r2SCAN meta-GGA predicts that AgAl2O3Cl in Cm has a ⟨d⟩ from the Cl site to its 2 NNs of 2.432 angstrom.